PET-OMAD-S (machine-learned potential) predicts that a two-dimensional (2D) nanosheet of Hf₂TiSe₃Te₃ (ε_biax = +1.5% in plane) has an energy relative to the unstrained cell of 3.224 meV/atom and a mean in-plane stress, positive in tension of 0.843 N/m.
r2SCAN gives ordered NiGe₀.₂₅Si₀.₇₅ (R3) ((0001) plane strained biaxially by -0.5%) a theoretical band gap of 0.00 eV.
HSEsol predicts that Ga₅AlPAs₅ (Pm) has a theoretical band gap of 1.35 eV.
SevenNet-0 (machine-learned potential) gives Y₄As₃F₃ (P2/m) a bulk modulus of 67 GPa.